{"compound": "CaCu2Si2", "space_group": "I4/mmm, #139", "system": "pair: Cu Si", "method": "PET-MAD, in a cluster expansion on structures that the potential relaxed and DFT didn't", "disordering temperature from a cluster expansion fitted to a machine-learning potential [K]": 2696, "fraction of antisite defects at 1000 K (ML potential cluster expansion) [%]": 0.0, "ordering energy from an MLIP-based cluster expansion [meV atom⁻¹]": 166}